monoclinic hafnium oxide, lutetium–copper defect pair (Lu_Hf–Cu_i), charge -1, spin 1/2, about C1 symmetry, nucleus: O with 4 Hf at 2.08 to 2.30 Å and 1 Cu at 2.22 Å, 2.22 Å from the atom with the most spin; DD-PBE0 on HSE06 geometries (remark: this charge is never the stable one); ¹⁷O hyperfine coupling (Axx + Ayy + Azz)/3: -50.0 MHz; anisotropic part b of the ¹⁷O hyperfine interaction (A∥ = a_iso + 2b): -10.1 MHz; ¹⁷O quadrupolar coupling constant CQ: 1.21 MHz; Voronoi spin population of the atom: 0.074 electrons
bare (100)-oriented TiC surface, ordered monolayer of the phosphonic acid C6H7O3P (R-PO(OH)2 → RPO3H* + ½ H2, R = phenyl); BEEF-vdW on rev-vdW-DF2 geometries (remark: this kind of calculation missed its lab check); optimal packing density among 3.06, 3.57 and 4.29 (lowest energy per molecule): 3.57 molecules/nm²
single magnesium adatom on 4H-SiC(0001) bearing one H on each top Si atom, no reaction with the surface; HSE06+D3(BJ)//r2SCAN+rVV10 (remark: the same calculation in r2SCAN+rVV10 missed its lab check); adatom binding energy Eb, free-atom reference (positive = bound): 0.26 eV
amorphous In-Ga-O with In:Ga = 1:1, O atom (neighbours In at 2.07 Å (which has 6 O), In at 2.08 Å (6 O), In at 2.11 Å (6 O)), undefected host, quenched structure no. 7, broadening width 1 eV, energies corrected to reproduce the experimental peak in ZnO; r2SCAN with half a core hole (remark: such values missed their lab check; a learned potential made the glass); oxygen K-edge photoabsorption onset (defined by σ reaching 0.25 Mb): 531.20 eV; center of mass of the O K-edge XAS spectrum between 528 and 548 eV: 538.54 eV; 1st peak energy in O K-XANES (of 3 peaks): 533.0 eV; energy of the 2nd of 3 peaks in the O K-edge XANES: 538.3 eV; O K-edge XAS peak energy E_peak (3rd of 3): 542.8 eV
beta-gallium oxide in C2/m, no. 12, lithium–lithium defect pair (Li_Ga–Li_i), charge 0, spin 1/2, on the Ga site with 4 O at a mean 1.84 Å, about C1 symmetry, nucleus: Ga with 4 O at 1.82 to 1.87 Å, 3.26 Å from the atom with the most spin; DFT-HSE06 (remark: a lower, rearranged state exists; the isotropic part lacks core polarization); Fermi contact term for ⁶⁹Ga: -16.6 MHz; ⁶⁹Ga anisotropic hyperfine parameter b (A∥ = a + 2b): 0.48 MHz
IGZO in P2/m, no. 10, tin–tungsten defect pair (Sn_Ga–W_In), cations ordered, In site, first shell of 6 O with mean distance 2.19 Å, m_tot = 1 μB at q = +3 and 2 μB at q = +2; HISS (remark: the same atoms are lower as another defect; the pair isn't bound at some charges; this method missed its lab check); trap level Et − Ev (3+/2+): 2.73 eV; trap depth Ec − Et (3+/2+): 1.31 eV
alpha-quartz silica in P3221, no. 154, fluorine–hafnium defect pair (F_O–Hf_Si), charge 0, spin 1/2, about C1 symmetry, nucleus: Hf with 3 O at 1.91 to 1.92 Å and 1 F at 1.99 Å, part of the defect, 2.94 Å from the atom with the most spin; DD-PBE0 on HSE06 geometries (remark: this charge is never the stable one); Voronoi spin population of the atom: 0.150 electrons
zircon-type ZrSiO4, phosphorus–hydrogen defect pair (P_Si–H_i), ground-state structure at each charge state q; DFT-r2SCAN (remark: not checked against measurements); Ω_rel at q = 0: 0.2 Å^3; dE_f/dε for biaxial strain in the (001) plane, tension positive, q = 0: 11 meV/%; lowest slope of formation energy vs. tensile strain among defect orientations, uniaxial stress along [100], charge 0: -3 meV/%; rate of change of the formation energy with uniaxial-stress tensile strain along [100], q = 0, highest value over orientations: 13 meV/%
hexagonal lanthanum oxide in P-3m1, no. 164, iron dopant on a lanthanum site (Fe_La), charge +1, spin 3, about Cs symmetry, nucleus: O with 1 Fe at 1.91 Å and 3 La at 2.50 to 2.62 Å, 1.91 Å from the atom with the most spin; DFT-HSE06; ¹⁷O hyperfine coupling (Axx + Ayy + Azz)/3: -7.82 MHz; anisotropic part b of the ¹⁷O hyperfine interaction (A∥ = a_iso + 2b): -0.98 MHz; ¹⁷O quadrupolar coupling constant CQ: -1.67 MHz; quadrupole asymmetry parameter: 0.51; Voronoi spin population of the atom: 0.183 electrons; net s-electron spin within the atom's projector augmented-wave sphere: 0.006 electrons
Cu2O(111) (clean surface), surface Cu atom (bonded to 2 O, and to Cl of the adsorbate; 0.5 Å below the adsorbate-free surface's top heavy atom) beside reacted Si2Cl6 (split into Cl4Si2 (on Cu and O) and 2 × Cl (on Cu)), adsorbate coverage of 0.81 per nm²; r2SCAN+rVV10 (remark: another termination may be more stable; the surface is metastable, as it has a lower form; other products may be lower); minimum bond distance r_min(Cu–O): 1.89 Å; largest bond length d(Cu–O): 1.90 Å; bond length between surface Cu and adsorbate Cl: 2.55 Å
adsorbate-free rutile-type GeO2(110), ordered monolayer of the phosphonic acid C10H6F17O3P (R-PO(OH)2 → RPO3H* + H*, R = 1H,1H,2H,2H-perfluorodecyl, H* on a surface anion), areal density 2.24 nm⁻², 2-molecule supercell; BEEF-vdW on rev-vdW-DF2 geometries (remark: not checked against measurements; sensitive to the slab's thickness; protons moved, so the layer isn't quite the equation's product); monolayer formation energy per molecule from the uncoated substrate and the vapor (negative values favorable): -3.10 eV
clean θ-TaN(0001) (Ta-terminated), ordered monolayer of the phosphonic acid C4H11O3P (R-PO(OH)2 → RPO3H* + ½ H2, R = butyl), areal density 3.84 nm⁻², 2-molecule supercell; rev-vdW-DF2 (remark: this kind of calculation missed its lab check; a head's P has sunk onto the metal, so it's no plain phosphonate; a proton has passed between the heads, so the equation gives their average form); monolayer height, measured from the uncoated surface's highest atom to the molecules' highest atom with H omitted: 6.1 Å
nickel disilicide in Fm-3m, no. 225, iridium diffusion via vacancies, Ir_Si + V_Si start, lowest-energy pair with Ir on the Ni site, rich limits from the elemental phases or spontaneous vacancy formation, competing phases ignored; optB86b-vdW on r2SCAN geometries (remark: the same calculation in r2SCAN missed its lab check; may not be converged with the cell's size; an upper bound; diffusion in real samples may be far faster); Ni-rich activation energy for diffusion via equilibrium vacancies: 1.47 eV; Si-rich activation energy for diffusion via equilibrium vacancies: 1.96 eV
encounter complex for gas-phase conversion of IrCl(CO)3 and Al(C2H5)3 into Ir(C2H5)(CO)3 and Al(C2H5)2Cl by ligand exchange, singlet spin state; ωB97X-D3(BJ); Al-Cl bond distance (bond that forms during the reaction): 2.48 Å; Al–Cl Mayer BO (bond made in the reaction): 0.40
reaction HfH(cyclo[CCHCHCHCH])(Cp)* → Hf(cyclo[CCHCHCHCH])(Cp)* + H* on Hf/N-terminated HfN(100); harmonic transition-state theory on optB88-vdW//rev-vdW-DF2 (remark: the same calculation in rev-vdW-DF2 missed its lab check on barriers); log10 of the rate constant of the forward reaction in s⁻¹ at 200 °C: 1.3; log10 of the rate constant of the forward reaction in s⁻¹ at 300 °C: 3.5; log10 of the rate constant of the forward reaction in s⁻¹ at 400 °C: 5.0; log10 of the site-normalized backward rate constant in s⁻¹ at unit coverages, 300 °C: 7.1
surface reaction Mo((CH3)3CN)2(N(CH3)2)2* -> Mo((CH3)3CN)2(CH3NCH2)(N(CH3)2)* + H* on CO/Mo(110) at 9.1 CO per nm², slab cell with a surface area of 1.75 nm²; RPBE//rev-vdW-DF2 (remark: any barrier to entering the layer is left out); apparent activation energy relative to the gas-phase reactant: 2.26 eV
BaF2 bulk phase in Fm-3m, etch reaction BaF2(s) + HCOOH(g) → BaF(HCOO)(g) + HF(g); r2SCAN+rVV10; overall reaction energy per atom removed: 3.78 eV
gallium nitride in P63mc, no. 186, ordered alloy with indium at a site fraction x = 1/4 on the gallium sublattice, wurtzite, charge-neutral Ga3InN4 cell, space group P3m1, In occupying entire (0001) planes, (10-10)[-12-10] shear with all other stress components relaxed; DFT-PBEsol; true stress in shear at 1.4% strain: 1.23 GPa; true stress in shear at 3.5% strain: 3.06 GPa; true stress in shear at 7% strain: 5.97 GPa; true stress in shear at 10.5% strain: 8.63 GPa; true stress in shear at 14% strain: 10.9 GPa; true stress in shear at 17.5% strain: 12.8 GPa
the gas-phase oxidative addition PtCl2(CO)2 + HBr → PtHBrCl2(CO)2; PBE0-D3(BJ)//ωB97X-D3(BJ) (remark: the same calculation in ωB97M-V missed its lab check on transition metals' reaction enthalpies); heat of reaction ΔH at 298 K: 92.2 kJ/mol
amorphous In-Zn oxide (In:Zn = 5:1), In atom (bonded to 5 O; 3.95 Å from the defect) at an O vacancy (charge +2; the missing O was bonded to 3 In; nearest metals In at 2.3 Å, In at 2.4 Å, In at 2.4 Å, In at 3.2 Å and In at 3.5 Å); DFT-r2SCAN (remark: such values missed their lab check, which had only other elements; a learned potential made the glass); ¹¹⁵In quadrupolar coupling constant C_Q: -250 MHz; η (EFG): 0.84
Co(acac)2 adsorbed on Si-terminated CoSi2(111) precovered with 6.1 Co per nm², 1.49 nm² cell, acac: acetylacetonate; rev-vdW-DF2; d_max(C-O) within the adsorbate: 1.38 Å
amorphous multicomponent oxide with In, Ga and Zn cations in a mole ratio of 2:3:1, Ga atom (bonded to 6 O at 1.92 to 2.26 Å), pristine, quenched model 4; LAK on r2SCAN geometries (remark: such values missed their lab check; a learned potential made the glass; the sign means little, as η is near 1); ⁷¹Ga QCC (C_Q): -11.8 MHz
self-standing CeO2(111) film of 5 cationic layers derived from the bulk Fm-3m fluorite structure, pristine surfaces, ε_biaxial = -2%; r2SCAN+rVV10 (remark: not checked against measurements); mean cation–anion bond length in cation layer 1 (numbered from the surface, average of the two faces): 2.324 Å; mean cation–anion bond length in cation layer 2 (numbered from the surface, average of the two faces): 2.334 Å; mean cation–anion bond length in cation layer 3 (numbered from the surface, average of the two faces): 2.335 Å
the aqueous cleavage of the Ge-O bond of Ge(OH)3-OGe(OH)3 (a cluster model of GeO2) by F⁻, 6 further explicit waters, etchant at 1 mol/L, associative path; r2SCAN-D4/SMD//B3LYP-D4 (remark: this method missed its lab check); ΔG of the reactant complex vs. separated reactants (25 °C): -17.5 kJ/mol; ΔG‡(TS1) vs. separated reactants (Ge–F formation, 25 °C): -1.4 kJ/mol; Gibbs free energy of the intermediate (adduct) relative to the separated reactants at 25 °C: -27.0 kJ/mol; Gibbs energy of the Ge–O cleavage transition state (TS2) at 25 °C measured from the reactants at infinite separation: 21.1 kJ/mol; Gibbs energy ΔG of the post-reactive complex relative to the reactants at infinite separation (25 °C): -12.3 kJ/mol
rhodium aluminide in Pm-3m, no. 221, gallium diffusion via vacancies, replacing rhodium, with a rhodium-site vacancy as its partner; RPBE on r2SCAN geometries (remark: not checked against measurements); Eb(solute–vacancy), with Eb > 0 for attraction: 0.16 eV
Si0.5Ge0.5(100)-2×1 with one Cl saturating the dangling bond of each dimer atom, etch step H(g) → H (on the site's neighbour Ge), with the surface's Si-Ge parted (the first reaction of H• near the Si-Ge back bond of (*Ge)2SiCl2; once the site has reacted with 1 Cl2), near the site: one Ge that starts bonded to Si at 2.37, Si at 2.39, Si at 2.42 and Ge at 2.47 Å, 1.22 nm² cell; HSE06-D3(BJ)//r2SCAN+rVV10 with a ωB97M-V cluster correction (remark: r2SCAN+rVV10 missed its lab check on barriers; another bond may react more easily; includes the strain of a crowded layer; one random arrangement of the alloy; semilocal DFT tends to lower or remove radicals' barriers; the saddle may be that of another motion); E(TS) − E(adsorbed reactants): 0.12 eV; ΔE‡ measured from the separated reactants: 0.12 eV; energy barrier for the reverse reaction: 1.14 eV; effective activation energy Ea,eff (greatest rise from any state to any later state): 0.12 eV
surface Al–N(CH3)2 bond scission, Al(N(CH3)2)3I* → Al(N(CH3)2)2I* + N(CH3)2*, on the Al-terminated (110) surface of D023 ZrAl3; RPBE//rev-vdW-DF2 (remark: this method puts whole depositions too far uphill); ΔE_rxn (species adsorbed separately): -1.15 eV
hexafluoroacetylacetone (enol) adsorbed on Si(110), with one H on each top Si atom, molecular adsorption, coverage 0.80 nm⁻²; RPBE-D3//r2SCAN+rVV10 (remark: not checked against measurements; at best metastable, as a reacted form is lower in r2SCAN+rVV10); energy of adsorption, negative when adsorption is favorable: -0.32 eV
amorphous LaAlO3, reaction Al-O + H2S → Al-SH + H-O of one molecule with one Al-O bond, at one 1.8 Å bond picked for a low transition state and for a low product, with the attacked Al bonded to 4 O, and the leaving O to 1 Al and 2 La at angles of 105° and 107° to the bond; r2SCAN+rVV10 (remark: a learned potential made the glass; other bonds change too; the molecule falls apart with no barrier; the attacked bond doesn't fully break; includes a lasting rearrangement of the glass); ZPVE contribution to the reaction energy ΔEr (w.r.t. the gas-phase reactant and guest-free glass): 0.16 eV
Al(CH3)3 adsorbed on a RuAl(100) slab, Al-terminated and precovered with 3.1 Cp per nm², slab cell with a surface area of 1.61 nm²; r2SCAN+rVV10//rev-vdW-DF2 (remark: the same calculation in rev-vdW-DF2 missed its lab check on clean surfaces); Ead (negative = bound): -0.73 eV
amorphous Ga-Zn-O with Ga:Zn = 1:5, O atom (bonded to 1 Ga and 2 Zn at 1.81 to 1.95 Å), pristine, quenched model 3; LAK on r2SCAN geometries (remark: such values missed their lab check; a learned potential made the glass); ¹⁷O QCC (C_Q): -4.42 MHz
first intermediate in the aqueous cleavage of the Ge-Ge bond of Ge(GeH3)(OH)F-GeH3 (a cluster model of germanium) by water, 3 further explicit waters, in pure water, associative path; at this point: adduct; B3LYP-D4/C-PCM; internuclear distance of the scissile Ge–Ge bond to the leaving group: 2.449 Å